Task: estimate the hybrid DFT (HSE06) result for the (Sc_Ga + Mn_Ga) complex in wurtzite GaN (P6_3mc, no. 186) (charge 0, spin 2, about Cs symmetry, nucleus: Ga with 4 N at 1.94 to 1.95 Å, 3.13 Å from the atom with the most spin, mean of 2 alike) (remark: the isotropic part lacks core polarization).
Answer: gallium-69 hyperfine parameter along the principal axis of weakest coupling 12.9 MHz, ⁶⁹Ga A-tensor eigenvalue of intermediate magnitude 13.8 MHz and gallium-69 hyperfine parameter along the principal axis of strongest coupling 16.1 MHz